## Ba$_3$Sr$_2$CaPd$_3$Ag$_3$ in No. 5
PET-OMat-S (machine-learned potential) results
bulk modulus: 29 GPa

## Ge$_2$C in No. 141, (110) slab, 7.4 Å film
r2SCAN+rVV10 results
work function φ: 5.23 eV

## La$_2$Ru$_3$RhGe$_4$ in No. 115, neutral Ge vacancy defect (Vac$_{\mathrm{Ge}}$) (next to 1 Ge and 4 Ru), 30-atom cell, from the pure elements
PET-OMat-S (machine-learned potential) results
defect formation energy: 3.64 eV

## KTl2Br3 in Immm, (010) surface, 16.4 Å film
mBEEF results
electron affinity: 2.26 eV

## Sc$_3$SiN, thin film exposing the (100) face, about 9 Å thick (on the ordered crystal's own axes), with Ga for the outermost Sc
HSE results
electronic DOS in a window of about ±0.2 eV centered on the Fermi energy: 0.397 states/eV per atom

## BeAg2I4 in I-42m, (101) surface, 5.6 Å film
DFT-LDA results
electron affinity: 3.30 eV

## Ga$_4$Si$_2$TeSe in No. 82
GGA-PBEsol results
directionally averaged hole effective mass (harmonic mean): 0.132 m0
VRH shear modulus G: 32.20 GPa
Young's modulus (Voigt–Reuss–Hill average): 81.87 GPa
maximum zone-centre vibrational frequency of the computational cell: 407.6 cm^-1
mixing energy relative to Ga$_2$SiTe and Ga$_2$SiSe in the I$\bar{4}$2d structure: 7.655 meV/atom
Poisson's ratio ν$_H$ in the Hill approximation: 0.271

## CsCl-type YbZn, Zn-site Li (Li$_{\mathrm{Zn}}$), 1 in 16
HSE results
substitution energy E$_{sub}$: 0.44 eV

## Mg$_9$Si$_5$ in No. 176
TM results
electronic DOS in a window of about ±0.4 eV centered on the Fermi energy: 0.117 states/eV per atom

## ordered Ge$_{0.6}$Si$_{0.4}$ in No. 141, (001) slab, 20.9 Å film, hydrogen-capped
optPBE-vdW results
ionization potential (IP): 4.71 eV

## Ga$_2$Al$_3$P$_4$As in No. 44, (010) slab, 3.9 Å film
HSE results
calculated electronic band gap: 2.79 eV

## InAl5As6 in C2, (100) surface, 12.2 Å film
HSEsol results
remark: doubtful: it includes the strain energy of another functional's geometry
surface energy γ: 0.88 J/m2

## LiNbO3 in Pm, Re substituting for Nb, 1 in 6
r²SCAN results
remark: doubtful: two programs disagree under PBEsol
substitution energy E$_{sub}$: 5.29 eV

## Fe$_{18}$ReGe$_{17}$ in No. 189
GGA-PBEsol results
electronic DOS in a window of about ±0.4 eV centered on the Fermi energy: 0.864 states/eV per atom
spin polarisation near the Fermi level: -45.44 %
highest spin moment of any atom: 1.448 Bohr magnetons

## Sr$_2$Hg$_3$Al in No. 187
r²SCAN results
electronic DOS in a window of about ±0.4 eV centered on the Fermi energy: 0.506 states/eV per atom

## Tl$_2$O$_6$BrCl in No. 160
MACE-MPA-0 (machine-learned potential) results
remark: doubtful: it relaxed to a cell whose proportions differ from the given one's by over 8%
volume: 20.0 Å³ per atom

## GdLuO3 in Pnma, (001) surface, 5.6 Å film
MACE-MPA-0 (machine-learned potential) results
surface energy γ: 1.29 J/m2

## Zn$_7$Al in No. 187, Zn-site Hg (Hg$_{\mathrm{Zn}}$) (site 3 of 3), 1 in 21
r²SCAN results
electronic DOS in a window of about ±0.4 eV centered on the Fermi energy: 0.201 states/eV per atom

## Ti$_3$CoZn$_2$ in No. 123
MACE-MPA-0 (machine-learned potential) results
bulk modulus: 124 GPa

## InGa$_2$As$_3$ in No. 5, (100) slab, 18.4 Å film
r²SCAN results
surface energy γ: 0.65 J/m2

## ZnSbI in No. 63, neutral Zn interstitial (Zn$_{\mathrm{i}}$), 30-atom cell, from the pure elements
r2SCAN+D3(BJ) results
defect formation energy: 1.60 eV

## Ir2PdSi2 in P4/mbm
GGA-PBEsol results
electronic DOS in a window of about ±0.2 eV centered on the Fermi energy: 0.335 states/eV per atom
VRH shear modulus G: 79.57 GPa
Young's modulus (Voigt–Reuss–Hill average): 216.6 GPa
second-order elastic constant C$_{11}$: 351.9 GPa
second-order elastic constant C$_{12}$: 254.7 GPa
second-order elastic constant C$_{13}$: 154.1 GPa

## Ta$_5$Au in No. 65, (100) slab, 6.9 Å film
HSE results
calculated electronic band gap: 0.00 eV

## ordered W$_{0.5}$Mo$_{0.5}$Si in No. 99, (110) slab, 11.2 Å film
optB86b-vdW results
remark: doubtful: it includes the strain energy of another functional's geometry
surface energy γ: 2.52 J/m2

## Co$_2$NiCu in No. 119, (100) slab, 5.3 Å film
PBEsol+DMFT results
largest persistent d-electron local moment in the paramagnet: 1.567 Bohr magnetons
largest equal-time local magnetic moment of any d shell: 1.830 Bohr magnetons
quasi-particle mass in units of the bare band mass: 4.513

## LaAuCuGa2 in P4/nmm
SOGGA results
remark: doubtful: it includes the strain energy of another functional's geometry
E$_f$: -0.57 eV atom⁻¹

## Ti$_4$NbN$_4$ in No. 87, (100) slab, 10.0 Å film
r²SCAN results
surface energy γ: 2.42 J/m2

## 4H-BaCrO$_3$, neutral Ba vacancy defect (Vac$_{\mathrm{Ba}}$) (site 1 of 2), 40-atom cell
HSE results
remark: not the ground state; doubtful: the average over energy may be far from the value at the Fermi level itself, and can even change the other way
electronic DOS in a window of about ±0.4 eV centered on the Fermi energy: 0.085 states/eV per atom

## purple plague (AuAl$_2$), Al-site Ge (Ge$_{\mathrm{Al}}$), 1 in 16
PBEsol+D3 results
electronic DOS in a window of about ±0.4 eV centered on the Fermi energy: 0.275 states/eV per atom

## W$_4$SeS$_2$Te$_5$ in No. 8
HSE results
remark: doubtful: it includes the strain energy of another functional's geometry
mixing energy relative to W$_4$Se$_3$Te$_5$ and W$_4$S$_3$Te$_5$ in the Cm structure: 0.721 meV/atom

## Ba4Au5Ge3 in Cm, neutral Ge vacancy (next to 3 Au), 36-atom cell
r²SCAN results
electronic DOS in a window of about ±0.4 eV centered on the Fermi energy: 0.386 states/eV per atom

## Mg3CuAl3Ge2 in P-62m, (10-10) surface, 17.4 Å film
r2SCAN+D3(BJ) results
work function φ: 3.91 eV